Simulation summary

r²SCAN gives Br trapped at a vacancy of Ru in RuAl (space group Pm-3m) (Br next to 8 Al and 6 Ru) a shortest bromine-aluminum distance of 2.79 angstrom, a shortest bromine-ruthenium distance of 2.96 angstrom and a distance from Br to the nearest ideal Ru lattice site (vacant) of 0.00 angstrom.